Computed values

[rev-vdW-DF2//r2SCAN+rVV10] amorphous Si2N2O with 1.7 NH2, 3.4 OH and 3.4 NH per nm², reaction O-H* + PCl3 → O-PCl2* + HCl, 1.18 nm² cell (remark: not checked against measurements; its edge-sharing tetrahedra may be unusually reactive; one patch of a glass that a learned potential made; the slab has a lower form): E(separated products) − E(separated reactants) = -0.29 eV, energy of the separated products relative to the separated reactants, with surface annealing = -0.40 eV
[r2SCAN+rVV10//rev-vdW-DF2] elementary step cyclo[CH(SiCl3)CHCHCHCH]_ads → Cp_ads + SiCl3_ads at the silicon-terminated TaSi2(10-12) surface (remark: not checked against measurements): ΔE_rxn (species adsorbed separately) = -0.16 eV
[r2SCAN-D4//ωB97X-D3(BJ)] dissociation of an isolated CH3F molecule into CH2F and H⁻ upon capture of a free electron (remark: not checked against measurements): thermodynamic threshold energy at 0 K = 3.38 eV
[r2SCAN+rVV10//rev-vdW-DF2] ScF3 (R-3c, No. 167) (remark: not checked against measurements; has imaginary modes; counts from a magnetic state of an element, which rev-vdW-DF2 finds nonmagnetic): harmonic formation enthalpy at 298 K relative to solid Sc and gaseous F2 at 1 bar = -4.273 eV atom⁻¹
[PBEsol on HSE06 geometries] monoclinic HfO2 (P21/c), Mo on Hf's site, charge 0, spin 1, about C1 symmetry, nucleus: Hf with 7 O at 2.04 to 2.25 Å, 3.41 Å from the atom with the most spin (remark: hardly checked against measurements for such a metal; the isotropic part lacks core polarization): Hf-177 isotropic HFCC = 9.20 MHz, ¹⁷⁷Hf anisotropic hyperfine parameter b (A∥ = a + 2b) = 0.39 MHz
[PBE0-D3(BJ)//ωB97X-D3(BJ)] Si(SiH3)F + F⁺ + 2e⁻ channel in the electron ionization of gas-phase Si(SiH3)F2 (remark: not checked against measurements): thermodynamic threshold energy at 0 K = 22.84 eV
[HSE06+rVV10 on r2SCAN+rVV10 geometries] single antimony atom on free-standing monolayer 1H-MoS2 with O in place of both S atoms of one column (remark: the same calculation in r2SCAN+rVV10 missed its lab check; the saddle is unconfirmed): transition-state energy relative to the isolated atom, for passage through the sheet = 4.81 eV, energy at the top of the pass-through path measured from the adatom state on the pristine monolayer = 5.11 eV
[r2SCAN+rVV10] bare Cu(111), (cyclopentadienyl)tris(dimethylamido)hafnium adsorbed on a full inhibitor layer of methanethiol (bound by MeSH → CH3S* + ½ H2; 6.1 per nm²), less one molecule per cell,, 1.48 nm² cell (remark: not checked against measurements): molecular adsorption energy, E(surface + molecule) − E(surface) − E(molecule) = -0.89 eV
[r²SCAN] Si-I, H at an interstitial site paired with Fe at an interstitial site, charge +2, Cs symmetry, local vibrational mode: the only one found about its light atoms, an asymmetric Si-H-Si stretch (remark: further local modes may be missing; rough, as the stretch pulls hard on its neighbours): change in harmonic wavenumber upon deuteration at the defect's H site = -581.6 cm-1, harmonic H/D frequency ratio with the defect's H replaced by D = 1.406
[r2SCAN+rVV10] HF on the clean rutile GeO2(110) surface, coverage 0.93 per nm², reacted: split into F (on Ge) and H (on O), 1 F-H bond opened: Σq_Bader over the original adsorbate atoms = -0.09 e, adsorption-induced vacuum level shift = -0.09 eV
[r2SCAN + Landauer transport] interstitial O at the asymmetric 52.2° grain boundary (3 -4 0)/(2 -11 10) (Σ75) in CsCl-type RuAl, site ranked 90 of 127 from the most stable by a learned potential, 0.75 solute atoms per nm² (remark: this method missed its lab check on pure metals' clean boundaries): excess specific resistance relative to the clean boundary = 0.268 fΩ m², ASR (area-specific resistance) = 1.61 fΩ m², R̄ (incident from (3 -4 0) grain) = 68.6 %, R̄ (incident from (2 -11 10) grain) = 68.7 %, ballistic Landauer conductance per unit area = 0.4267 ×10¹⁵ S/m²
[B2GP-PLYP-D3(BJ)//ωB97X-D3(BJ)] gas-phase dissociative ionization e⁻ + SbMe → Sb + CH3⁺ + 2 e⁻ (remark: not checked against measurements): thermodynamic threshold energy at 0 K = 11.80 eV
[PBEsol ΔSCF on r2SCAN+rVV10 geometries] bare NiAl (110) substrate, surface Ni atom (bonded to 6 Al and 4 Ni, and to Si of the adsorbate; 0.1 Å below the adsorbate-free surface's top heavy atom) beside reacted SiH(NMe2)3 (split into C6H18N3Si (on Al and Ni) and H (on Ni)), coverage 1.08 per nm² (remark: its lab check passed, but had no case like this; other products may be lower): nickel 2p3/2 electron binding energy below the Fermi level after calibration against a single experimental peak = 853.31 eV, Ni 2p3/2 CLS relative to the substrate component = 0.44 eV
[r2SCAN+rVV10] cubic zinc-blende Al0.75Sc0.25N with Zr substituted on 6.25% of the cation sites and 2.08% of the cation sites left vacant for charge compensation, stress-free, one quasi-random Al32Sc12Zr3N48 cell (remark: not checked against measurements): cell length a = 4.536 angstrom
[PBEsol (partly with r2SCAN force constants) + T-matrix and Boltzmann transport] zinc blende AlAs (F-43m, No. 216), arsenic vacancies, charge +3, no free-carrier scattering, 1e20 defects/cm³ (remark: the same calculation in r2SCAN missed its lab check on dopants that give free carriers; the defect's scattering is probably a little low; a lower structure may have been missed; this charge state may not be the stable one): drop in κ_lat at T = 300 K = 74 %, added lattice thermal resistivity Δ(1/κ_L) at 300 K = 40 m K/kW
[HSE06 ΔSCF on r2SCAN+rVV10 geometries] α-cristobalite SiO2(101) with 4.9 Q³ silanols/nm², C atom (in a molecule with no bond to the surface; bonded to H, 2 C and Co; one of 5 alike) of intact adsorbed CoCp(CO)2, coverage 0.61 per nm² (remark: its lab check passed, but had no case like this): E_B(C 1s) (adsorbate-free surface E_vac = 0, calibrated to one experimental line) = 290.92 eV